Q: What does r²SCAN give for Ba3SrTa2O9 in No. 176 (+1.6% biaxial strain in the (0001) plane)?
A: The electron effective mass m* is 1.19 m_e.

Q: What does GGA-PBEsol give for BaSrTi2Sn4O12 in No. 107 (-2% biaxial strain in the (001) plane) (remark: doubtful)?
A: The electron effective mass m* is 0.76 m_e.

Task: estimate the GFN1-xTB (tight binding) result for 8H-SiC (-1.6% biaxial strain in the (11-20) plane).
Answer: electron effective mass m* 0.54 m_e
Experimentally, unstrained SiC (phase not stated) has an electron mass of 0.6 m_e (mean value).

Task: estimate the HSE result for InAl3BAs5 in No. 8.
Answer: electron effective mass m* 0.40 m_e

Task: estimate the rVV10 result for bcc Ar.
Answer: electron effective mass m* 0.54 m_e
In the lab, Ar (solid, Fm-3m) shows an electron mass of 0.5 m_e (from Wannier series of Xe impurity, impurity exciton spectra).

Task: estimate the GLLB-SC result for high quartz (SiO2) (-0.8% uniaxial strain along [0001]).
Answer: electron effective mass m* 0.56 m_e
Measurements on SiO2 (amorphous) find an electron mass of 0.5 m_e (film, tunnelling effective mass, thermally grown thin oxide, Fowler-Nordheim tunnelling).

Task: estimate the optB86b-vdW result for Ca3CdNb2O9 in No. 164.
Answer: electron effective mass m* 0.76 m_e

Task: estimate the MS2 result for SrGaSiH in No. 156 (+2.4% biaxial strain in the (10-10) plane).
Answer: electron effective mass m* 0.27 m_e